GaInO₄Zn (P2/m), zinc vacancy defect adjacent to hydrogen at an interstitial site, Ga and Zn ordered in rows, charge 0, spin 1/2, about C1 symmetry by HSE06 (remark: this charge is never the stable one) -> N↑ − N↓ summed over all Ga atoms -0.01 electrons, N↑ − N↓ summed over all H atoms 0.00 electrons, N↑ − N↓ summed over all In atoms 0.00 electrons, N↑ − N↓ summed over all O atoms 1.02 electrons, N↑ − N↓ summed over all Zn atoms 0.00 electrons
β-Ga2O3 (C2/m), N on O's site, charge +2, spin 1/2, on the O site with 3 Ga at a mean 1.91 Å, about C1 symmetry by DD-PBE0 on HSE06 geometries -> N↑ − N↓ summed over all Ga atoms 0.01 electrons, N↑ − N↓ summed over all N atoms 0.69 electrons, N↑ − N↓ summed over all O atoms 0.30 electrons